Computed values

[LDA] CO2-III (Cmce), at 8 GPa: computed min. direct gap = 6.883 eV
[MACE-MPA-0 (machine-learned potential)] Ti4PdPtNi2Si4 (Pm): formation energy = -0.74 eV/atom